Simulation summary

* gas-phase reaction Ti(C5Me5)(OMe)3 + H2 → TiH(OMe)3 + C5Me5H: r2SCAN-D4//PBE0-D3(BJ) (remark: not checked against measurements) enthalpy of reaction at 298 K 152.4 kJ mol⁻¹